Calculated properties

| Formula | Symmetry | System | Method | Vacuum work function [eV] |
|---|---|---|---|---|
| (11-20) Co3Ni surface | R-3m | slab thickness = 6.1 Å | vdW-DF-C09 | 4.32 |